Computed values

* CaZnSi (P6₃/mmc), neutral Si vacancy, cell size N_atoms = 54: HSE12 N(E) within ~0.4 eV of EF 0.245 states/eV per atom
* Sr4SbTe2Cl (I4/mmm): DFT (r2SCAN) (remark: doubtful) effective mass of electrons 0.38 mₑ
* Nb₂Mn₃Pd (P6₃/mmc), Li replacing Pd, 1 in every 6 substituted: DFT (r2SCAN) lattice parameter a 4.756 Å, unit-cell parameter c 8.300 Å, mean distance between the dopant and its 12 nearest neighbours 2.640 Å, relative change in mean atomic volume -0.720 %
* Pb₂SnS₃ (Immm): DFT (r2SCAN) atomic volume 26.0 Å³/atom
* Ta2CSb2 (R-3m), sheet, 3 layers: rVV10 (remark: doubtful) vacuum work function 4.47 eV
* HfSnS₃Te (Cm), neutral S-on-Te antisite defect (next to 3 Hf), 24-atom supercell, elemental reference states: optB86b-vdW (remark: doubtful: it includes the strain energy of another functional's geometry) formation energy -1.27 eV
* Mg₂ScSbO₆ (R3): GW (G0W0 from r2SCAN) theoretical widest band gap in the vicinity of the Fermi level 6.296 eV, theoretical occupied-unoccupied gap 6.296 eV
* Nb2Mo2Co3 (P3m1): HISS (remark: doubtful) N(E) within ~0.4 eV of EF 0.520 states/eV per atom, E_mix (ref. Mo₄Co₃ and Nb₄Co₃, both P6/mmm) -21.84 meV atom⁻¹
* Pd₃Cu₃In₂ (Pmmm), Ag replacing Pd (site 2 of 3), 1 in every 12 substituted: DFT (r2SCAN) N(E) within ~0.4 eV of EF 0.327 states/eV per atom
* AuCu2 (I41/amd), (001) surface, 5.7 Å film: optB86b-vdW (remark: doubtful) vacuum work function 5.01 eV
* Y5BSe4 (I4/m), Sc substituting for Y (next to 2 B and 4 Se), 1 in 15: r2SCAN+SOC (remark: doubtful: it includes the strain energy of another functional's geometry) substitutional energy 0.62 eV
* La₃Ag₂NiGaSn₂ (Amm2): DFT-PBEsol formation energy from the elements -0.56 eV per atom
* MnFe₁₅ (Pm-3m), neutral Fe vacancy (site 2 of 4), supercell of 32 atoms, under iron-rich conditions: SevenNet-0 (machine-learned potential) formation energy 1.39 eV
* PtNiCu₃ (Imm2), (110) surface plane, slab thickness = 6.3 Å: hybrid DFT (HSE06) theoretical bandgap energy 0.00 eV
* V₆MnIn (Pm-3), neutral vanadium-on-In antisite defect, cell size N_atoms = 32: r2SCAN+rVV10 N(E) within ~0.4 eV of EF 0.922 states/eV per atom
* Co₃Ni₂Cu₃ (R3m), Mn replacing Co (next to 9 Co and 3 Cu), doped with 16.7% manganese: DFT-PBEsol N(E) within ~0.4 eV of EF 1.076 states/eV per atom, spin polarization near the Fermi level -29.96 %, M_tot per cell 7.503 μ_B, highest spin moment of any atom 1.639 μ_B
* La9Ru4In5 (I4/mmm), Mg substituting for In (8-fold site), 1 in 10: PET-OMat-S (machine-learned potential) substitutional energy 0.86 eV
* RuAl₂ (Fddd), (100) surface plane, slab thickness = 3.5 Å: DFT (r2SCAN) vacuum work function 3.76 eV
* V₂ZnN (R-3m), neutral vanadium-on-Zn antisite defect, cell size N_atoms = 28: HSE12s N(E) within ~0.4 eV of EF 0.431 states/eV per atom
* La₂Au₃Zn₆ (P31m), neutral La vacancy, 33-atom supercell, elemental reference states: DFT-PBEsol formation energy 3.29 eV
* dichromium boride, (010) film, thickness ≈ 7 Å, Fe substituted for the outermost Cr: DFT-PBEsol total magnetic moment per atom 0.08 μB/atom
* La2HfRh4Ge3 (P-4m2), neutral Rh vacancy (site 1 of 3), 30-atom cell, from the pure elements: PET-OMat-S (machine-learned potential) formation energy 2.03 eV
* Lu₄Zr₃O₁₂ (P-1), vanadium replacing Zr (site 2 of 2), 1 in every 6 substituted: hybrid DFT (HSE06) theoretical occupied-unoccupied gap 3.140 eV, M_tot per cell 1 μ_B, highest spin moment of any atom 0.842 μ_B
* Ta₄Mo₃ (R-3m): HSE03 theoretical bandgap energy 0.00 eV